{"compound": "amorphous phase of In-Ga-Zn-O with 10:1:1 cation stoichiometry", "system": "O atom (neighbours Ga at 1.85 Å (which has 4 O), In at 2.15 Å (6 O), In at 2.17 Å (5 O), In at 2.31 Å (6 O)), quenched, defect-free, sample ID 5, 1 eV broadening applied, energy calibrant: measured ZnO peak", "method": "LAK with a full core hole on r2SCAN geometries", "remark": "such values missed their lab check; a learned potential made the glass", "oxygen K-edge photoabsorption onset (defined by σ reaching 0.25 Mb) [eV]": 532.01, "normalized first moment of the O K-edge XAS spectrum over 528–548 eV [eV]": 538.73, "energy of the 1st of 2 peaks in the oxygen K-edge X-ray absorption spectrum [eV]": 534.2, "absorption peak position E_peak at the O K edge (peak 2 of 2) [eV]": 540.8}
{"compound": "C2H5 adsorbed on the Rh(100) surface", "method": "rev-vdW-DF2", "nearest surface Rh distance from adsorbate C [Å]": 2.09, "nearest surface Rh distance from adsorbate H [Å]": 1.89, "maximum C–H bond distance in the adsorbate [Å]": 1.16, "d(C–C) in the adsorbate [Å]": 1.52}
{"compound": "a single Mg adatom on Al(111)", "method": "r2SCAN+rVV10", "shortest distance to an Al atom at the most stable adsorption site [Å]": 2.85, "height above the topmost atom of the clean surface at the most stable adsorption site [Å]": 2.28, "adatom spin moment magnitude (Hirshfeld) at the preferred adsorption site [Bohr magnetons]": 0.00, "energy of the hcp hollow relative to the fcc hollow [eV]": -0.021}
{"compound": "Y on Hf's site in a stack of amorphous HfO2 and amorphous SiO2 between TiN(001) electrodes with 1.7 more O per nm²", "system": "2.6 Å from the electrode's outer plane at interface 1 (with the amorphous HfO2), at a site bonded to 1 N + 6 O, 8.6×10¹³ per cm²", "method": "DFT-HSE06", "remark": "one site in one model", "Bader electron transfer from the defect to the electrode": -0.52, "Bader charge of the Y atom [e]": 2.20}
{"compound": "Al(CH3CH(CH2)CH3)Cp adsorbed on Al-terminated NiAl(100)", "method": "rev-vdW-DF2", "remark": "an adsorbate's ring lies on the surface, and has nearly left its metal; some starts fell apart, so it may be short-lived", "shortest adsorbate-surface Al-Al bond length [Å]": 2.71, "nearest surface Al distance from adsorbate C [Å]": 2.03, "maximum Al–C bond distance in the adsorbate [Å]": 2.03, "d_max(C-C) within the adsorbate [Å]": 1.56}
{"compound": "a Ga dangling bond (backed by three N) near the interface of SiO2 on the polar faces of GaN", "system": "0.7 Å into the GaN from interface 1, the Ga face, (0001), of GaN against SiO2, total charge 0, reaction: among the atoms of Ga-F + H2O, a step that breaks Ga-O, Ga-F and O-H and forms Ga-O, Ga-O and F-H", "method": "HISS + transition-state theory with a kT/h prefactor", "remark": "one path at one site in one model; a more direct path may be much lower; an end point may not be fully relaxed; may include a change elsewhere in the stack; not checked against measurements", "log10 of the ZPE-corrected forward rate constant in s⁻¹ at 125 °C": -6.7, "log10 of the ZPE-corrected forward rate constant in s⁻¹ at 400 °C": 1.6}
{"compound": "β-ZrF4(100) with one added ZrF4 unit", "system": "ligand transfer F* + NbCl5 → Cl* + NbFCl4, which hands Cl to the added Zr atom (originally bonded to 6 F), 1.54 nm² slab cell", "method": "transition-state theory on RPBE//r2SCAN+rVV10", "remark": "r2SCAN+rVV10 missed its lab check on barriers; a higher saddle may lie on the way; a lower path may exist", "log10(rate/s⁻¹) per free site, from the gas at 1 Torr and 150 °C": -6.1, "log10(rate/s⁻¹) per free site, from the gas at 1 Torr and 250 °C": -5.1, "log10(rate/s⁻¹) per free site, from the gas at 1 Torr and 350 °C": -4.3}
{"compound": "zinc-blende BP", "space_group": "F-43m", "system": "Cu on B's site, charge -2, no free-carrier scattering", "method": "PBEsol (partly with r2SCAN force constants) + T-matrix and Boltzmann transport", "remark": "the same calculation in r2SCAN missed its lab check on dopants that give free carriers; from a small supercell, whose images affect the defect strongly", "κ_lat(300 K) at a defect concentration of 1×10¹⁷ cm⁻³ [W/(m K)]": 490, "lattice thermal conductivity at 300 K for a defect concentration of 1 × 10¹⁸ cm⁻³ [W/(m K)]": 454, "κL at 300 K with 1 × 10¹⁹ defects/cm³ [W/(m K)]": 334, "κ_latt(300 K) at a defect concentration of 1×10²⁰ cm⁻³ [W/(m K)]": 158, "lattice part of the thermal conductivity at 300 K with 1 × 10²¹ defects per cm³ [W/(m K)]": 54.2}
{"compound": "Ca-substituted polar orthorhombic Hf0.5Zr0.5O2 with Ca on 6.25% of cation sites and 3.12% of the O sites vacant to compensate it", "system": "ε = +2% (biaxial), (001) film, Hf15Zr15Ca2O62 SQS supercell, uniform P reversal, spacer and polar layers trading places", "method": "HSE06 on r2SCAN+rVV10 geometries", "remark": "not checked against measurements", "energy barrier for polarization reversal [meV per formula unit]": 26.2}
{"compound": "nitrogen vacancy (V_N) in the vicinity of the Al2O3/GaN(0001) interface", "system": "0.9 Å inside GaN from interface 2, Al2O3/GaN on the (000-1) N face", "method": "TASK", "remark": "one site in one model; one charge is only metastable; includes a wider rearrangement of the stack; the same calculation in HSE06 missed its lab check", "defect transition level (+2/+1) above EV of GaN [eV]": -0.20, "defect transition level (+1/0) above EV of GaN [eV]": 3.42}
{"compound": "rutile (titania)", "system": "point defect Rh_{Ti}, net moment 2 μB in the +1 state and 1 μB in the 0 state, metastable atomic configuration in the +1 and 0 states", "method": "HSE06 + one-dimensional multiphonon theory", "remark": "depends on the cell's size; the host also self-traps holes; other routes probably dominate; such values missed their lab check badly, and real capture can be far faster", "direct non-radiative multiphonon capture cross-section for holes at 300 K, defect initially in charge state 0 [cm²]": 6.3e-17, "direct non-radiative multiphonon capture cross-section for holes at 150 K, defect initially in charge state 0 [cm²]": 8.9e-17, "direct non-radiative multiphonon capture cross-section for holes at 450 K, defect initially in charge state 0 [cm²]": 5e-17, "Cp (300 K, direct multiphonon capture, defect charge q = 0 before capture) [cm³/s]": 4.6e-10, "Ea(σp) near 300 K, q = 0 before capture [eV]": -0.01}
{"compound": "Ge(GeH3)3-GeH3 + H2O2 reaction in water (Ge–Ge bond oxidation, Ge cluster model)", "system": "extra explicit H2O: 3, etchant: 1 mol/L, mechanism: one-step oxidation", "method": "LC-ωPBE-D3(BJ)/SMD//B3LYP-D4", "remark": "this method missed its lab check; ωB97M-V's barriers for Ge and SiGe are far above those from measured etch rates", "log10 of the reaction rate per bond in 1/s from the Eyring equation at 25 °C with 1 M etchant": -21.6}